Calculated properties

Formula; Space group; Case; Theory; Remark; Result
CN2Ti3; P-3m1; +0.5% biaxial strain parallel to (11-20); GFN1-xTB (tight binding); -; "strain energy per atom 0.765 meV atom⁻¹; average in-plane stress (tensile positive) 2.107 GPa"
BiSbSeTe2; Cm; +1% biaxial strain in the (001) plane; PET-MAD-S 1.6+D3(BJ) (machine-learned potential); -; "strain energy per atom 0.832 meV atom⁻¹; average in-plane stress (tensile positive) 0.400 GPa"
low-temperature 4H-MnO3Sr; -; (001) in-plane biaxial strain of +3%, no out-of-plane cell relaxation; DFT-PBEsol; "not the ground state; doubtful"; strain energy per atom 17.78 meV atom⁻¹
Sr4RhTaO8; C2/m; +2.25% shear strain between [100] and [010]; SevenNet-0 (machine-learned potential); -; "strain energy per atom 1.087 meV atom⁻¹; shearing stress 1.056 GPa"
A-type O3Sc2; -; uniaxially strained by +3.6% along [11-20], zero transverse strain; PET-MAD-S 1.6 (machine-learned potential); -; "strain energy per atom 12.56 meV atom⁻¹; uniaxial stress (+ tensile, − compressive) 9.836 GPa"
Br6Cs2Se; Fm-3m; +1% biaxial strain parallel to (001); r2SCAN+D3(BJ)-ATM; -; "strain energy per atom 0.433 meV atom⁻¹; average in-plane stress (tensile positive) 0.196 GPa"
GeSeSn2Te2; P3m1; +1.5% shear deformation between [1-100] and [0001]; MACE-MPA-0 (machine-learned potential); -; "strain energy per atom 0.294 meV atom⁻¹; shearing stress 0.215 GPa"
C2HfSi; P63mc; (0001) in-plane biaxial strain of +1.6%, no out-of-plane cell relaxation; PET-MAD-S 1.6 (machine-learned potential); -; "strain energy per atom 7.595 meV atom⁻¹; average in-plane stress (tensile positive) 5.610 GPa"
Li2NbO6Ta; R-3; uniaxially strained by +1.5% along [11-20]; DFT-PBEsol; -; "strain energy per atom 1.477 meV atom⁻¹; uniaxial stress (+ tensile, − compressive) 3.272 GPa"
In6SSe5; -; 2D slab, ε_biax = -1.2% in plane; DFT (LDA); -; "strain energy per atom 2.320 meV atom⁻¹; mean in-plane 2D stress (positive = tensile) -0.946 N/m"
BiGe2Nb2Sb; P4mm; +0.8% biaxial strain parallel to (100); PET-MAD-S 1.6 (machine-learned potential); -; "strain energy per atom 1.554 meV atom⁻¹; average in-plane stress (tensile positive) 1.526 GPa"
GeO8SiSn2; Cmmm; uniaxially strained by -1% along [010]; rigid-ion Morse (force field); -; "strain energy per atom 1.547 meV atom⁻¹; uniaxial stress (+ tensile, − compressive) -4.932 GPa"
Sb2SrZn2; P-3m1; uniaxially strained by -3% along [11-20]; SevenNet-l3i5 (machine-learned potential); -; "strain energy per atom 3.697 meV atom⁻¹; uniaxial stress (+ tensile, − compressive) -1.379 GPa"
rock-salt PbTe; Fm-3m; -0.5% biaxial strain in the (001) plane; DFT-PBEsol; -; "strain energy per atom 0.711 meV atom⁻¹; average in-plane stress (tensile positive) -0.674 GPa"
Ti9Nb; P-6m2; -1.5% uniaxial strain along [0001]; PET-MAD-S 1.6 (machine-learned potential); -; "strain energy per atom 1.859 meV atom⁻¹; uniaxial stress (+ tensile, − compressive) -2.302 GPa"
GeNi6Si; P4/mmm; -1% biaxial strain parallel to (001); DFT-PBEsol; -; "strain energy per atom 2.198 meV atom⁻¹; average in-plane stress (tensile positive) -3.418 GPa"
HfO4Zr; P-4m2; -1% biaxial strain parallel to (001); PET-OMat-S (machine-learned potential); -; "strain energy per atom 4.011 meV atom⁻¹; average in-plane stress (tensile positive) -5.685 GPa"
KSrHfBiO6; F-43m; +2.25% biaxial strain in the (001) plane; DFT-PBEsol; -; "strain energy per atom 14.45 meV atom⁻¹; average in-plane stress (tensile positive) 7.137 GPa"
InLa2O6Sc; P21/c; +3.38% shear deformation between [010] and [001]; DFT-PBE; -; "strain energy per atom 3.179 meV atom⁻¹; shearing stress 2.151 GPa"
As5In6Sb; P3m1; uniaxially strained by -1% along [0001]; DFT-r2SCAN; -; "strain energy per atom 0.844 meV atom⁻¹; uniaxial stress (+ tensile, − compressive) -0.901 GPa"
MgZn3O4; P3m1; -1.5% biaxial strain in the (10-10) plane; rigid-ion Morse (force field); -; "strain energy per atom 2.330 meV atom⁻¹; average in-plane stress (tensile positive) -2.086 GPa"
Ta3NbO10; Amm2; +1.5% uniaxial strain along [100], other dimensions held; DFT-PBEsol; -; "strain energy per atom 2.759 meV atom⁻¹; uniaxial stress (+ tensile, − compressive) 3.405 GPa"
BaO3Ti; Amm2; uniaxially strained by +1.5% along [100]; DFT-PBE; -; "strain energy per atom 1.597 meV atom⁻¹; uniaxial stress (+ tensile, − compressive) 2.602 GPa"
Pt6PbSb; P4/mmm; -1.5% uniaxial strain along [110]; PET-OMat-S (machine-learned potential); -; "strain energy per atom 0.959 meV atom⁻¹; uniaxial stress (+ tensile, − compressive) -1.333 GPa"